| crystal | space group | system | theory | result |
|---|---|---|---|---|
| silver zinc aluminum telluride (AgZnAlTe3) | Cm | - | r2SCAN+rVV10 | mass per unit volume 5.46 g/cm³; E_hull (compound itself excluded from the hull) 17 meV atom⁻¹; energy of cohesion 3.11 eV per atom |
| tantalum manganese silicide (Ta4MnSi3) | I4/mcm | (1 0 2) surface | r²SCAN | specific surface energy 2.60 J/m² |
| Au2Cl6Te | C2/m | - | r2SCAN+rVV10 | average volume per atom 29.8 Å3/atom |
| Au2InBi2 | P63/mmc | (21-30) surface | r2SCAN+rVV10 | work function 4.23 eV |
| silver palladium oxide (AgPdO3) | Cmmm | - | r2SCANh | enthalpy of formation -0.27 eV per atom |
| lithium uranium nitride (Li2UN2) | P-3m1 | - | r2SCAN+D4 | average volume per atom 11.5 Å3/atom |
| AlGe3Te5 | P3m1 | ISPIN = 1 | r2SCAN+rVV10 | average volume per atom 27.4 Å3/atom |
| C15LiNb12S6Ta6 | P-31m | - | r²SCAN | G 83 GPa; elastic modulus 205 GPa |
| barium protactinium arsenide (Ba2PaAs3) | C2/m | - | an optimally tuned hybrid (PBE-based) | short-range HFX fraction αSR (tuned) 21.5 %; spread of the WF selected for tuning 4.08 Å² |
| zirconium nitride (Zr3N2) | R-3c | (01-12) surface | r²SCAN | work function 2.94 eV |
| FNbO3Sn | Pna21 | - | HSE | computed smallest valence-to-conduction band separation at the same k-point 3.32 eV; computed band gap including spin-orbit coupling 3.25 eV |
| Ti2CS2 | P-3m1 | - | r²SCAN | enthalpy of formation -1.21 eV per atom |